| crystal | symmetry | case | theory | remark | result | experiment |
|---|---|---|---|---|---|---|
| Zn2PBr | I-42d | - | r2SCAN+D3(BJ)-ATM | doubtful | harmonic mean of the directional hole effective masses 0.723 m_e | - |
| GaSeF | P21/m, no. 11 | - | rVV10 | - | average electron effective mass 0.37 m_e | - |
| CuSn2Sb | R-3m, no. 166 | at the lattice parameters of AuSn2Sb | HSE06 | - | theoretical band-gap energy 0.00 eV | - |
| Sc4Se3SCl4 | Fmm2, no. 42 | under biaxial strain of +1% in the (001) plane | r2SCAN+D3(BJ) | - | lowest optical phonon frequency at Γ (imaginary shown as negative) 84.13 cm-1 | - |
| TaAuAl | P4/nmm, no. 129 | - | PBEsol | - | average DOS within approximately ±0.2 eV of the Fermi level 0.488 states/eV per atom; modulus of rigidity (Hill average) 52.77 GPa; Hill-averaged Young's modulus 142.2 GPa; elastic constant C11 197.6 GPa; elastic constant C12 138.1 GPa; elastic constant C13 121.8 GPa | - |
| Mn3Ge | I4/mmm, no. 139 | - | EV93 | not the ground state | net spin moment 1.24 Bohr magnetons per atom | saturation moment per atom = 0.23 μB (D0_22, 298 K, composition Mn3.4Ge) |
| EuP2O4I | P4/mmm, no. 123 | - | HSE06 | - | net spin moment 0.75 Bohr magnetons per atom | - |
| Ba3SrAg4Se6 | Cm, no. 8 | - | r2SCAN+SOC | doubtful: it includes the strain energy of another functional's geometry | enthalpy of formation -1.40 eV per atom | - |
| Sc4TiO8 | C2/m, no. 12 | under biaxial strain of +1.5% in the (010) plane | PBEsol | - | E_strained − E_unstrained 4.293 meV per atom; average in-plane stress (σxx + σyy)/2 (tensile > 0) 3.751 GPa | - |
| KMg3ZnPAs2 | Pmm2, no. 25 | - | PBEsol | doubtful | one-third of the trace of the high-frequency dielectric tensor 8.598; mean long-wavelength refractive index 2.932 | - |
| YSi2NbO8 | I-4m2 | - | PET-OMat-S (machine-learned potential) | without LO-TO splitting | ω_max(Γ) 1018 cm-1 | - |
| CuYSn | P63mc, no. 186 | - | AM05 | - | enthalpy of formation -0.64 eV per atom | - |
| SrZn5 | P6/mmm, no. 191 | - | LDA | - | lowest optical phonon frequency at Γ (imaginary shown as negative) 48.93 cm-1 | - |
| hexagonal diamond silicon | - | under biaxial strain of +3% in the (10-10) plane | QSGW | - | theoretical smallest direct gap 1.686 eV | unstrained Si (diamond, Fd-3m): smallest direct gap = 3.4 eV (approximate) |
| LuTiGe4 | Amm2, no. 38 | - | PBEsol | doubtful: it relaxed to a cell whose proportions differ from the given one's by over 8% | Debye temperature from elastic constants 369.0 K | - |
| SrPbFeNbO6 | F-43m, no. 216 | - | r2SCAN+SOC | not the ground state | net spin moment 0.50 Bohr magnetons per atom | - |
| Ca3La3AsP2S3 | Cm | - | PBEsol | - | theoretical band-gap energy 0.61 eV | - |
| Hf2ZrRuN4 | P4mm, no. 99 | - | PET-OMat-S (machine-learned potential) | - | enthalpy of formation -1.28 eV per atom | - |
| MgPt6Sn | P4/mmm, no. 123 | - | HSE06 | - | theoretical band-gap energy 0.00 eV | - |
| ScNb2B6 | P6/mmm, no. 191 | - | PET-OMat-S (machine-learned potential) | - | enthalpy of formation -0.83 eV per atom | - |
| Sc3Pd2Au | P4/mmm, no. 123 | - | HSE03 | - | theoretical band-gap energy 0.00 eV | - |
| EuSnSeTe | R-3m, no. 166 | - | PBEsol | - | Debye temperature from elastic constants 206.7 K | - |
| InGa3AsBi3 | R3m, no. 160 | - | PBEsol | - | bulk modulus B 43 GPa | - |
| YAgTeSe | Cmm2 | - | PBEsol | doubtful | low-frequency dielectric constant 19.7 | - |
| Mg2Cd3Se3Te2 | R3m, no. 160 | [0001] axis strained uniaxially by -3.6% | HSE06 | without LO-TO splitting | ω_max(Γ) 320 cm-1 | - |
| AuIrO2 | P63/mmc | - | PBEsol | - | bulk modulus B 199 GPa | - |
| TaNiSi | F-43m | at 15 GPa | LAK | - | volume 14.3 Å^3/atom | - |
| Hf2RuAu | Fm-3m, no. 225 | - | PBEsol | - | bulk modulus B 183 GPa | - |
| indium(III) telluride | I41md, no. 109 | - | r2SCAN | - | theoretical band-gap energy 1.63 eV | In2Te3 (F-43m): band gap = 1.0 eV (298 K) |
| Ba2SrRuSe6 | I4/m, no. 87 | - | SevenNet-l3i5 (machine-learned potential) | - | volume 29.5 Å^3/atom | - |
| SnGe7Si4 | P1, no. 1 | - | r2SCAN | - | mass density 4.505 g/cm³; ⟨dNN⟩ 2.413 angstrom; lattice parameter a 6.937 angstrom; cell length b 6.937 angstrom; cell length c 6.937 angstrom; average distance from Ge to its 4 nearest neighbors 2.461 angstrom | - |
| LuAgSSe | R-3m, no. 166 | under biaxial strain of -1.5% in the (11-20) plane | HSE06 | - | theoretical smallest direct gap 2.412 eV | - |